Simulation summary

| Crystal | Space group | System | Functional | Remark | Result |
|---|---|---|---|---|---|
| the reaction PH2* → PH* + H* on Al-terminated Ni2Al3(10-11) | - | - | harmonic transition-state theory on optB88-vdW//rev-vdW-DF2 | the same calculation in rev-vdW-DF2 missed its lab check on barriers | log₁₀ of the forward rate constant kf (s⁻¹) at 200 °C 5.3; log₁₀ of the forward rate constant kf (s⁻¹) at 300 °C 6.7; log₁₀ of the forward rate constant kf (s⁻¹) at 400 °C 7.7; lg(k_rev/s⁻¹) at 300 °C, site-normalised, unit coverages 2.3 |
| aq. ClO⁻ oxidation of SiH(OH)₂-GeH₃ (Si-Ge bond, cluster model for SiGe) | - | explicit solvation by 3 further H2O, 1 mol/L etchant, a pathway other than the lowest identified, oxidation proceeding in one step | PBE0-D3(BJ)/SMD//B3LYP-D4 | this method missed its lab check; only the oxidant's O transfer was searched, and its Cl transfer may be much faster; ωB97M-V's barriers for Ge and SiGe are far above those from measured etch rates | free energy of activation ΔG_act (25 °C, max. rise from reactants or any prior minimum) 40.5 kJ mol⁻¹ |
| gas-phase ion-pair formation e⁻ + Cr(CO)4(NMe3) → Cr(CO)3(NMe3)⁻ + CO⁺ + e⁻ | - | - | r²SCAN-D4//ωB97X-D3(BJ) | not checked against measurements; the double hybrid and the other functionals disagree | reaction threshold energy from thermochemistry at 0 K 14.72 eV |
| 4H-SiC | P63mc | Al on Si's site next to Si on C's site, 4H polytype, charge +1, on the Si site with 4 C at 1.88 to 1.89 Å and the C site with 4 Si at 1.89 Å, atom: Al with 4 C at 1.92 to 2.25 Å and 4 Si at 2.47 to 2.57 Å, part of the defect | HSE06 ΔSCF on r²SCAN geometries | such values missed their lab check, which had only other elements | Al 2p binding energy minus that of aluminum substituting for silicon in charge state -1 1.77 eV |